Computed values

Calculations on LaY3Hf4O14 in R-3m, No. 166 with r²SCAN (remark: doubtful) yield a hole effective mass (harmonic mean over directions) of 0.845 m₀.
Calculations on In2B2Al3As7 in R3m, No. 160 with r²SCAN yield a formation energy from the elements of -0.16 eV/atom.
With MACE-MPA-0 (machine-learned potential), we obtain for calcium indate in Fd-3m, No. 227 a Voigt–Reuss–Hill shear modulus of 35.65 GPa, a Hill-averaged Young's modulus of 96.59 GPa, an elastic stiffness c11 of 136.0 GPa, an elastic stiffness c12 of 98.31 GPa, an elastic stiffness c44 of 54.55 GPa and a Voigt-Reuss-Hill Poisson ratio ν_VRH of 0.355.
With GGA-PBEsol, we obtain for copper zinc silicon selenide in Pmn2_1, No. 31 (at 1 gigapascals) a median optical excitation energy of 4.316 eV.
Calculations on K2NiF4-type C2S with HSE06 yield a computed bandgap of 6.10 eV.
With LDA, we obtain for CsSrCaO6Br in R3 (remark: doubtful) a hole effective mass (harmonic mean over directions) of 3.545 m₀.
With GGA-PBEsol, we obtain for InScBi in P4/nmm, No. 129 a computed bandgap of 0.00 eV.
With GGA-PBEsol, we obtain for Li2CdSTe in P3m1 a frequency of the lowest Γ-point optical mode (negative values denote imaginary frequencies) of 81.97 cm^-1.